| Crystal | Space group | Case | Functional | Remark | Lowest optical phonon at the zone centre (negative if imaginary) [cm⁻¹] |
|---|---|---|---|---|---|
| CmCl3 | No. 176 | strained +2.4% in shear between [11-20] and [1-100] | PBEsol | - | 65.06 |
| BaCdZn2 | No. 160 | - | PBEsol | - | 62.09 |
| BaRuCoO6 | No. 162 | - | PET-OMat-S (machine-learned potential) | - | 43.05 |
| C10H18Br2N4S2Sn | No. 2 | external pressure of 0.5 GPa | PET-OMat-S+D3(BJ) (machine-learned potential) | - | 41.09 |
| V6Zn2N | No. 123 | - | SevenNet-0 (machine-learned potential) | - | -96.71 |
| C20H14N2O8 | No. 2 | external pressure of 4 GPa | SevenNet-l3i5+D3(BJ) (machine-learned potential) | - | 68.21 |
| SnGeSi4N8 | No. 6 | - | GFN1-xTB (tight binding) | - | 82.21 |
| SnNi4S4 | I-42m | - | PBEsol | - | 51.84 |
| Ga4Al4P5As3 | No. 156 | - | PET-OMat-S (machine-learned potential) | - | 36.69 |
| Ba2GaTe4 | P21/m | - | PET-OMAD-S (machine-learned potential) | - | 31.45 |
| Sn5ZnSe3Te3 | No. 156 | - | PET-MAD-S 1.6 (machine-learned potential) | - | 20.07 |
| LiAgPbN2 | No. 115 | - | LDA | - | 31.48 |
| Na2CuAsO4 | No. 1 | - | MACE-MPA-0 (machine-learned potential) | doubtful | 51.34 |
| PtCoNi2Al4 | No. 38 | - | PET-OMat-S (machine-learned potential) | - | 98.12 |
| Fe2Pd5 | Immm | - | MACE-MPA-0 (machine-learned potential) | - | 52.39 |
| LaPt2Sn2 | No. 129 | - | PET-OMAD-S (machine-learned potential) | - | -43.70 |
| RbKHgTe | No. 216 | - | LDA | - | 39.34 |
| BaZrP2 | No. 166 | - | PET-MAD-S 1.6 (machine-learned potential) | - | 92.02 |
| C7H12Cl6N6O6 | C2 | at 1 GPa | rVV10 | - | 51.24 |
| Bi3In3ZrTe8 | R-3m | - | PET-OMAD-S (machine-learned potential) | - | 31.69 |
| CoPdTi2 | No. 6 | - | MACE-MPA-0 (machine-learned potential) | doubtful | 96.89 |
| RuTi3Al4 | No. 123 | - | PBEsol | - | 103.1 |
| SnHg4SeTe4 | No. 139 | - | PET-MAD-S 1.6 (machine-learned potential) | - | -59.83 |
| Ir2CuAl | No. 123 | - | PBEsol | - | 72.49 |